Calculated properties

* (0001) SnGeTe$_{2}$ surface (R-3m): r2SCAN work function φ 4.6 eV
* Ge$_{2}$SbAs$_{3}$ (Pmc2$_{1}$): r2SCAN+rVV10 shear modulus μ 19 GPa, modulus of elasticity 47 GPa
* (001) Tl$_{2}$Sb$_{2}$O(PO$_{4}$)$_{2}$ surface (P-1): r2SCAN γ$_{surf}$ 0.2 J m⁻²
* LiCaPbInSe$_{4}$ (Imma): r2SCAN formation energy -1.2 eV atom⁻¹
* Na$_{2}$PdTeS (Cm): rev-vdW-DF2 density 4.26 g/cc, energy above the convex hull of competing phases 85 meV atom⁻¹
* ScMg$_{2}$Ti$_{4}$C$_{2}$ (R-3m): r2SCAN (remark: the magnetic order is undecided) maximum local magnetic moment 0.46 μB, μ$_{0M}$ 0.00 T, unsigned degree of spin polarisation at E$_{F}$ 0.00 %, energetic preference for ferromagnetism over the lowest-lying alternative ordering -1 meV per magnetic atom
* Cu$_{2}$Hg$_{3}$Ga$_{2}$S$_{2}$Cl$_{6}$ (P-1): DD-r2SCANH with spin-orbit coupling lowest direct band-to-band transition energy minus band gap in DD-r2SCANH 0.00 eV
* In$_{3}$Al$_{5}$O$_{12}$ (Ia-3d): HSE06 calculated VBM–CBM gap 4.2 eV
* strontium iron molybdate (I4/m): r2SCAN density 5.73 g/cc, energy above the convex hull of competing phases -8 meV atom⁻¹, cohesive energy (E$_{coh}$) 5.69 eV atom⁻¹, DOS at E$_{F}$ 0.17 per eV per atom; vs experiment: density = 5714 kg/m³ (tetragonal double perovskite)
* MnAlAsO$_{6}$ (P312): r2SCAN+U density 5.16 g/cc, energy above the convex hull of competing phases 61 meV atom⁻¹
* NaLuO$_{2}$ (R-3m): r2SCAN bulk modulus K 98 GPa
* LiGeB6 (Cmce): r2SCAN+rVV10 magnetic moment per atom 0.0 Bohr magnetons per atom